{"compound": "polar orthorhombic (Pca21) HfO2 with Se on 1.56% of the anion sites", "system": "Hf32O63Se cell, zero applied stress, homogeneous P reversal with polar → spacer and spacer → polar layer transformation", "method": "r²SCAN+rVV10", "mean anion travel with respect to the cation sublattice [Å]": 0.565, "average dynamical charge per anion along the switching path [e]": -1.94}
{"compound": "Si(100)-(2×1) with two Cl atoms per dimer, one at each end", "system": "surface Cl atom (bonded to Zn of the adsorbate; 2.7 Å above the adsorbate-free surface's top heavy atom) beside reacted ZnMe2 (split into CH3ClZn (with Cl from the slab, with no bond to the surface) and CH3 (on Si)), surface concentration Γ = 0.85 nm⁻²", "method": "r²SCAN+rVV10", "remark": "other products may be lower", "interatomic distance of the Cl-Zn bond (substrate to adsorbate) [Å]": 2.09}
{"compound": "Ir(111)-(2×2) with 0.25 ML of O in fcc sites", "system": "N atom (in C10H28N5Ta; bonded to 2 C and Ta; N-C 1.45 to 1.46 Å, N-Ta 2.01 Å; one of 3 alike) of reacted Ta(NMe2)5 (split into C10H28N5Ta (on Ir and O) and 2 × H (on Ir)), surface concentration Γ = 0.98 nm⁻²", "method": "r²SCAN ΔSCF on r²SCAN+rVV10 geometries", "remark": "not checked against measurements; other products may be lower", "core-level N 1s binding-energy shift (relative to N bonded to 2 C and Ta in gaseous Ta(NMe2)5, a mean over 5 such atoms, after adding the adsorbate-free surface's work function) [eV]": 0.58, "initial-state part of the N 1s shift (relative to N bonded to 2 C and Ta in gaseous Ta(NMe2)5, a mean over 5 such atoms, after adding the adsorbate-free surface's work function) [eV]": 2.08, "final-state (screening) part of the N 1s shift (relative to N bonded to 2 C and Ta in gaseous Ta(NMe2)5, a mean over 5 such atoms, after adding the adsorbate-free surface's work function) [eV]": -1.50}
{"compound": "reaction MoH2Cp2(g) + 3 SiH3Cl(g) → MoSi2(s) + cyclo[CH(SiCl3)CHCHCHCH](g) + CpH(g) + 5 H2(g)", "method": "optB88-vdW//rev-vdW-DF2", "remark": "this method missed its lab check, putting depositions too far uphill", "ΔE_elec of reaction [eV]": -1.51, "ΔG at 200 °C with each gas at 1 bar [eV]": -3.13, "ΔG at 300 °C with each gas at 1 bar [eV]": -3.44, "ΔG at 400 °C with each gas at 1 bar [eV]": -3.76}